DFT results

Ba3Ta2S7 (space group Cmmm) by r²SCAN+rVV10 -> worst-axis ρ_0λ 94.9 ×10⁻¹⁶ Ω m²
Ca4Cu3Ge (space group Pmm2) by r²SCAN -> worst-axis ρ_0λ 49.5 ×10⁻¹⁶ Ω m²
La2Rh4GeSi3 (space group P-4m2) by r²SCAN -> worst-axis ρ_0λ 52.9 ×10⁻¹⁶ Ω m²
Sr2RuRhGe2 (space group P-4m2) by r²SCAN -> worst-axis ρ_0λ 22.9 ×10⁻¹⁶ Ω m²
ScTa2Fe3 (space group P4/mmm) by r²SCAN -> worst-axis ρ_0λ 17.7 ×10⁻¹⁶ Ω m²
Hf2Rh5Al (space group Pbam) by r²SCAN -> worst-axis ρ_0λ 30.4 ×10⁻¹⁶ Ω m²
Sr2FeIr (space group R3m) by r²SCAN+rVV10 -> worst-axis ρ_0λ 43.4 ×10⁻¹⁶ Ω m²
LaRhCu2 (space group Pmmn) by r²SCAN -> worst-axis ρ_0λ 16.5 ×10⁻¹⁶ Ω m²
VRhGe (space group P4/nmm) by r²SCAN -> worst-axis ρ_0λ 61.6 ×10⁻¹⁶ Ω m²
Ag2Zn4Al3 (space group C2/m) by r²SCAN -> worst-axis ρ_0λ 13.3 ×10⁻¹⁶ Ω m²
SrMg8Pd4 (space group I4/mmm) by r²SCAN -> worst-axis ρ_0λ 20.9 ×10⁻¹⁶ Ω m²
ScMgZr2 (space group P4/mmm) by r²SCAN -> worst-axis ρ_0λ 38.8 ×10⁻¹⁶ Ω m²
Ba4AuS3 (space group Pmmm) by r²SCAN+rVV10 -> worst-axis ρ_0λ 64.5 ×10⁻¹⁶ Ω m², degree of spin polarization of the current 26 %
Y3Pd2Ga3Ge (space group P-62m) by r²SCAN -> worst-axis ρ_0λ 31.0 ×10⁻¹⁶ Ω m²
TbNiAl (space group P-62m) by r²SCAN -> worst-axis ρ_0λ 21.7 ×10⁻¹⁶ Ω m²
CaPd2AsP (space group I4/mmm) by r²SCAN -> worst-axis ρ_0λ 27.3 ×10⁻¹⁶ Ω m²
SrPd2Bi (space group R-3m) by r²SCAN+rVV10 -> worst-axis ρ_0λ 48.9 ×10⁻¹⁶ Ω m²
Ta4VRu3 (space group Pmmm) by r²SCAN -> worst-axis ρ_0λ 30.7 ×10⁻¹⁶ Ω m²
CoRh4Ga5 (space group P4/mmm) by r²SCAN -> worst-axis ρ_0λ 29.6 ×10⁻¹⁶ Ω m², degree of spin polarization of the current 9 %
NbMnB3 (space group Cmcm) by r²SCAN -> worst-axis ρ_0λ 30.8 ×10⁻¹⁶ Ω m²
V3C (space group Pmmn) by r²SCAN -> worst-axis ρ_0λ 21.5 ×10⁻¹⁶ Ω m²
AuGaSb (space group P-1) by r²SCAN -> worst-axis ρ_0λ 29.5 ×10⁻¹⁶ Ω m²
LaPd2PtSi (space group I4mm) by r²SCAN -> worst-axis ρ_0λ 17.7 ×10⁻¹⁶ Ω m²
Y2Ru3Si (space group R-3m) by r²SCAN -> worst-axis ρ_0λ 25.1 ×10⁻¹⁶ Ω m²